Crystal  Symmetry  observed  Functional  Remark  Formation enthalpy [eV per atom]
Ba2Ni2SnSbGe4  Amm2  -  DFT-PBEsol  -  -0.5
MgMnO2  P4/mmm  -  DFT-PBEsol  not the ground state  -2.0
CdZn4Se2Te3  R3m  -  DFT-r2SCAN  -  -0.6
ordered Ba0.2Sr0.8O  C2/m  -  SCAN+rVV10  doubtful: it includes the strain energy of another functional's geometry  -3.0
Cd2HgBeS4  Pmm2  -  DFT-PBEsol  -  -0.6
NaCu3SSe  P3m1  -  DFT-PBEsol  -  -0.3
NbReSeTe3  P3m1  -  optB88-vdW  doubtful: it includes the strain energy of another functional's geometry  -0.2
NbW4VC6  P-6m2  -  AM05  -  -0.2
Lu5YO9  P3m1  -  DFT-r2SCAN  -  -3.8
YCoH6  R-3m  -  SevenNet-l3i5 (machine-learned potential)  -  -0.3
ordered Ga0.6Al0.4P0.8As0.2  R3m  -  DFT-PBEsol  -  -0.4
Mg2CdTe2Se  Cmc21  -  DFT-PBEsol  -  -0.8
Zr2RuAl3  R-3m  -  DFT-HSE06  -  -0.7
La2Co3AgSi4  C222  -  DFT-r2SCAN  -  -0.6
Li2HfO3  C2/m  Li2HfO3 (monoclinic, C2/c): formation enthalpy -1774 kJ/mol (298 K)  SevenNet-l3i5 (machine-learned potential)  -  -2.8
LiCuGa2Se2S2  C2  -  DFT-r2SCAN  -  -0.9